First-principles data

| Formula | Symmetry | System | Theory | Result |
|---|---|---|---|---|
| Ag<sub>3</sub>Ca<sub>2</sub>Ba<sub>3</sub> | #63 | - | r²SCAN | shear modulus μ 8.9 GPa; E 23.2 GPa; Poisson's ratio ν 0.31; density 4.52 g/cm³; incompressibility K 20.2 GPa; elastic anisotropy index Aᵁ 0.78 |
| 1H-AlCaSi | #187 | - | r²SCAN | size of the Al NMR quadrupolar coupling C<sub>Q</sub> 3.58 MHz; highest nuclear quadrupole resonance frequency of aluminum 1.08 MHz; EFG tensor eigenvalue V<sub>zz</sub> for Si 0.22 ×10²¹ V/m²; EFG asymmetry (Si) 0.00 |
| CuZr<sub>5</sub>Sb<sub>3</sub> | #193 | - | r²SCAN | V/N 21 Å3/atom |
| Sc6PtP2S3 | C2/m | - | r²SCAN | intensity reflection coefficient at 450 nm 34 %; intensity reflection coefficient at 550 nm 27 %; intensity reflection coefficient at 633 nm 32 %; intensity reflection coefficient at 650 nm 33 % |
| ordered Ti<sub>2</sub>Ge<sub>0.5</sub>Si<sub>0.5</sub> | #124 | - | r²SCAN | shear modulus μ 105 GPa; E 253 GPa; Poisson's ratio ν 0.21; density 5.12 g/cm³; incompressibility K 144 GPa; elastic anisotropy index Aᵁ 0.18 |
| Ga<sub>2</sub>HgRb<sub>2</sub>Cl<sub>6</sub> | #2 | - | r2SCAN+rVV10 | enthalpy of formation -1.5 eV atom⁻¹ |
| SnZnPdRh | #119 | - | r²SCAN | Rh 4d PDOS at E<sub>F</sub> (states/eV/Rh atom) 0.55; Pd 4d PDOS at E<sub>F</sub> (states/eV/Pd atom) 0.25; Zn 3d PDOS at E<sub>F</sub> (states/eV/Zn atom) 0.007; Sn 5s PDOS at E<sub>F</sub> (states/eV/Sn atom) 0.049; Sn 5p PDOS at E<sub>F</sub> (states/eV/Sn atom) 0.42 |
| TiRu6Ga5 | Cmmm | - | r²SCAN | Im ε<sub>inter</sub> at ħω = 3 eV 19; Im ε<sub>inter</sub> at ħω = 5 eV 8.0 |
| YBrCl<sub>2</sub> | #12 | - | r2SCAN+rVV10 | m<sub>h</sub>* (DOS) 2.2 mₑ; VB effective density of states at 300 K 8e+19 per cm³; energy spacing of the two uppermost valence bands 0.05 eV |
| C<sub>14</sub>H<sub>15</sub>NO<sub>2</sub> | #2 | - | r2SCAN+rVV10 | electron mass 11° off the ab-plane normal 2.3 mₑ; electron effective mass m<sub>e</sub>* at 19° to [1−10] 2.7 mₑ; m<sub>e</sub>* at 20° from a 7.4 mₑ |
| BaSnV2O8 | C2/m | - | r²SCAN | ⟨V<sub>Bader</sub>⟩(Ba) 25.8 Å^3; ⟨V<sub>Bader</sub>⟩(Sn) 9.7 Å^3; ⟨V<sub>Bader</sub>⟩(V) 7.7 Å^3; ⟨V<sub>Bader</sub>⟩(O) 17.0 Å^3 |
| ZnCo<sub>5</sub>La<sub>12</sub> | #71 | - | r²SCAN | largest magnetic moment from the spin density integrated over an atomic sphere 1.55 μ_B |
| SrYMgIn | P4mm | - | r²SCAN | closest Y–In contact distance 3.25 Å; closest Y–Mg contact distance 3.29 Å; closest Sr–In contact distance 3.53 Å |
| Pb<sub>4</sub>Po<sub>3</sub>I<sub>2</sub> | #12 | - | r2SCAN+rVV10 | number of electrons in occupied 6s states per Pb atom 2.0; normalized first moment of the occupied Pb 6s projected density of states about the VBM -7.87 eV; number of electrons in occupied 6p states per Pb atom 1.8; number of electrons in occupied 6p states per Po atom 4.3; normalized first moment of the occupied Po 6p projected density of states about the VBM -1.87 eV; number of electrons in occupied 5p states per I atom 5.3 |
| Sc6TiIn5 | Cmmm | - | r²SCAN | magnetic moment at the Ti site 1.75 μ_B |
| PSe | P21/c | - | r2SCAN+rVV10 | m<sub>e</sub>* along b 0.70 mₑ; electron mass 11° off the ab-plane normal 2.4 mₑ; m<sub>e</sub>* at 11° from a 3.0 mₑ |
| RhLa<sub>6</sub>Cl<sub>11</sub> | #12 | - | r2SCAN+rVV10 | electron DOS mass m<sub>de</sub> 9.6 mₑ; conduction band effective density of states N<sub>c</sub> at 300 K 7.5e+20 per cm³; energy separation to the next conduction band 0.09 eV; valence-band hole effective mass 5.0 mₑ; m<sub>h</sub>* (DOS) 5.7 mₑ; VB effective density of states at 300 K 3.4e+20 per cm³ |
| AgYbSb | #62 | - | r²SCAN | elastic stiffness constant C<sub>11</sub> 93.7 GPa; elastic stiffness constant C<sub>12</sub> 37.4 GPa; elastic stiffness constant C<sub>13</sub> 31.8 GPa; elastic stiffness constant C<sub>22</sub> 103 GPa; elastic stiffness constant C<sub>23</sub> 58.7 GPa; elastic stiffness constant C<sub>33</sub> 102 GPa |
| Zn<sub>3</sub>Mg<sub>9</sub>Sr | #12 | - | r²SCAN | free-carrier plasma energy without interband screening 4.83 eV; smallest principal Drude plasma energy ħω_p 4.31 eV; lowest plasmon frequency 10.99 eV; −ε<sub>1</sub>/ε<sub>2</sub> at 633 nm 1.3; solar absorptance α<sub>s</sub> (opaque) 19 %; fraction of daylight transmitted by a 10-nm-thick film 21 % |
| Nb<sub>2</sub>Ti<sub>4</sub>C<sub>3</sub>P<sub>3</sub> | #15 | - | r²SCAN | elastic stiffness constant C<sub>11</sub> 349 GPa; elastic stiffness constant C<sub>12</sub> 114 GPa; elastic stiffness constant C<sub>13</sub> 139 GPa; elastic stiffness constant C<sub>22</sub> 349 GPa; elastic stiffness constant C<sub>23</sub> 138 GPa; elastic stiffness constant C<sub>33</sub> 409 GPa |
| KLiCa2Cl6 | R3, rhombohedral | - | r2SCAN + spin-orbit coupling | r2SCAN+SOC band gap 6.36 eV |
| FrOCN | #46 | - | r²SCAN | EFG tensor eigenvalue V<sub>zz</sub> for Fr -8.91 ×10²¹ V/m²; EFG asymmetry (Fr) 0.68; EFG tensor eigenvalue V<sub>zz</sub> for C -2.95 ×10²¹ V/m²; EFG asymmetry (C) 0.03; EFG tensor eigenvalue V<sub>zz</sub> for O 11.3 ×10²¹ V/m²; EFG asymmetry (O) 0.02 |
| V3GaN | Cmcm | - | r²SCAN | elastic stiffness constant C<sub>11</sub> 281 GPa; elastic stiffness constant C<sub>12</sub> 108 GPa; elastic stiffness constant C<sub>13</sub> 101 GPa; elastic stiffness constant C<sub>22</sub> 205 GPa; elastic stiffness constant C<sub>23</sub> 93.2 GPa; elastic stiffness constant C<sub>33</sub> 354 GPa |
| RhV3O9 | C2/c | - | r²SCAN | elastic stiffness constant C<sub>46</sub> 4.8 GPa |
| Sn2VF8 | C2/m | - | r2SCAN+U+rVV10 | hole eff. mass (b direction) 2.6 mₑ; effective hole mass 29° away from the [101] direction 2.9 mₑ; effective hole mass 18° away from the [10−1] direction 10 mₑ |
| HoCeCs<sub>2</sub>Se<sub>4</sub> | #164 | - | r2SCAN+rVV10 | effective mass of conduction electrons within the a–b plane 0.79 mₑ; electron effective mass along [001] 0.74 mₑ |
| AlTaMn<sub>2</sub> | #225 | - | r²SCAN | optical absorption per unit volume of a small spherical particle in water between 400 and 700 nm 13 μm²/μm³; optical absorption per unit volume of a small spherical particle in water between 700 and 1350 nm 5.8 μm²/μm³ |
| Zn<sub>2</sub>Ir<sub>2</sub>Ba | #139 | 193Ir Mössbauer parameters | r²SCAN | Ir Mössbauer shift δ (w.r.t. Ir metal) 1.70 mm/s |
| CoCu<sub>2</sub>SiS<sub>4</sub> | #121 | - | r²SCAN | largest magnetic moment from the spin density integrated over an atomic sphere 2.28 μ_B |
| V<sub>2</sub>Sc<sub>2</sub>Ge<sub>2</sub>N | #139 | - | r²SCAN | logarithmic volume derivative of the magnetic moment 1.85; incompressibility K 111 GPa |
| Eu<sub>2</sub>CsCl<sub>5</sub> | #140 | - | r2SCAN+rVV10 | enthalpy of formation -2.7 eV atom⁻¹ |
| PuPbF<sub>6</sub> | #166 | - | r2SCAN shifted to the HSE06 gap | direct absorption onset at α = 1 μm⁻¹ 3.84 eV; calculated energy difference ΔE (absorption onset minus band gap) 0.05 eV; direct absorption onset at α = 10 μm⁻¹ 5.55 eV; direct optical absorption coefficient α at λ = 589 nm 0.00 per μm; ideal solar cell efficiency η (thickness L = 0.5 μm, direct absorption) 0.2 % |